DFT results

## Sn7STe6 [R-3m]
GGA-PBEsol results
GH: 29.37 GPa
E_Hill: 73.32 GPa
elastic constant C11: 86.17 GPa
elastic constant C12: 23.13 GPa
elastic constant C13: 37.35 GPa
elastic constant C33: 68.73 GPa

## Mn3FeNi2Al6 [Cmmm, orthorhombic]
MACE-MPA-0 (machine-learned potential) results
GH: 71.01 GPa
E_Hill: 179.4 GPa
highest Γ-point phonon frequency of the simulation cell: 333.0 cm⁻¹
mixing energy relative to MnFeAl2 and MnNiAl2 in the P4/mmm structure: 2.200 meV per atom
Poisson's ratio (Hill): 0.263
polycrystalline longitudinal sound velocity: 6.328 km/s

## MgLaAuGa [F-43m]
PET-OMat-S (machine-learned potential) results
GH: 11.19 GPa
E_Hill: 31.62 GPa
elastic constant C11: 82.07 GPa
elastic constant C12: 49.79 GPa
elastic constant C44: 8.72 GPa
Poisson's ratio (Hill): 0.413

## IrAg5 [Cmmm, orthorhombic]
PET-OMat-S (machine-learned potential) results
GH: 30.63 GPa
E_Hill: 84.26 GPa
Poisson's ratio (Hill): 0.375
polycrystalline longitudinal sound velocity: 3.601 km/s
polycrystalline shear wave velocity: 1.608 km/s
Debye temperature (elastic): 209.7 K

## SbP5 [Cm, monoclinic]
rev-vdW-DF2 results
GH: 24.16 GPa
E_Hill: 57.95 GPa
Poisson's ratio (Hill): 0.199

## Al2NP [P3m1, trigonal]
GGA-PBEsol results
GH: 53.60 GPa
E_Hill: 139.5 GPa
elastic constant C11: 188.1 GPa
elastic constant C12: 70.20 GPa
elastic constant C13: 78.25 GPa
elastic constant C33: 227.8 GPa

## Be4SO3 [Cm, monoclinic]
GGA-PBEsol results
GH: 99.61 GPa
E_Hill: 246.2 GPa
highest Γ-point phonon frequency of the simulation cell: 871.5 cm⁻¹
mixing energy relative to BeO and BeS in the P63mc structure: 271.2 meV per atom
Poisson's ratio (Hill): 0.236
polycrystalline longitudinal sound velocity: 10.14 km/s

## Al3In2P4Sb [P1, triclinic]
PET-MAD-S 1.6 (machine-learned potential) results
GH: 35.46 GPa
E_Hill: 90.28 GPa
highest Γ-point phonon frequency of the simulation cell: 419.9 cm⁻¹
mixing energy relative to In5P4Sb and Al5P4Sb in the I-4 structure: 6.443 meV per atom
Poisson's ratio (Hill): 0.273
Vickers hardness (empirical model): 5.354 GPa

## Nb7Pt [I4/mmm, tetragonal]
MACE-MPA-0 (machine-learned potential) results
GH: 50.29 GPa
E_Hill: 140.0 GPa
elastic constant C11: 280.9 GPa
elastic constant C12: 203.9 GPa
elastic constant C13: 165.6 GPa
elastic constant C33: 315.6 GPa

## ZrTiBSe [P-6m2, hexagonal]
MACE-MPA-0 (machine-learned potential) results
GH: 86.30 GPa
E_Hill: 216.1 GPa
elastic constant C11: 244.8 GPa
elastic constant C12: 79.12 GPa
elastic constant C13: 103.9 GPa
elastic constant C33: 244.3 GPa

## SbAs3S2Se4 [Cm, monoclinic]
PET-OMat-S+D3(BJ) (machine-learned potential) results
GH: 20.19 GPa
E_Hill: 50.32 GPa
highest Γ-point phonon frequency of the simulation cell: 258.8 cm⁻¹
Poisson's ratio (Hill): 0.246

## In5As4Sb [Imm2, orthorhombic]
PET-OMAD-S (machine-learned potential) results
GH: 23.45 GPa
E_Hill: 60.81 GPa
Poisson's ratio (Hill): 0.296
Vickers hardness (empirical model): 3.541 GPa
polycrystalline longitudinal sound velocity: 3.799 km/s
polycrystalline shear wave velocity: 2.043 km/s

## SrCa2Zn [P4/mmm]
PET-OMat-S (machine-learned potential) results
GH: 12.43 GPa
E_Hill: 30.51 GPa
elastic constant C11: 42.13 GPa
elastic constant C12: 6.86 GPa
elastic constant C13: 10.57 GPa
elastic constant C33: 29.15 GPa

## MgPbTi2O6 [Pmm2, orthorhombic]
GGA-PBEsol results
GH: 23.96 GPa
E_Hill: 64.01 GPa
Poisson's ratio (Hill): 0.336
polycrystalline longitudinal sound velocity: 4.179 km/s
polycrystalline shear wave velocity: 2.078 km/s

## ZrTiPd [Cmcm, orthorhombic]
PET-OMat-S (machine-learned potential) results
GH: 39.98 GPa
E_Hill: 108.2 GPa
highest Γ-point phonon frequency of the simulation cell: 254.4 cm⁻¹
mixing energy relative to Zr2Pd and Ti2Pd in the I4/mmm structure: 29.69 meV per atom
Poisson's ratio (Hill): 0.352
polycrystalline longitudinal sound velocity: 4.857 km/s

## In6GaSb7 [R3m, rhombohedral]
PET-MAD-S 1.6 (machine-learned potential) results
GH: 21.71 GPa
E_Hill: 55.97 GPa
elastic constant C11: 77.16 GPa
elastic constant C12: 28.99 GPa
elastic constant C13: 25.25 GPa
elastic constant C33: 84.26 GPa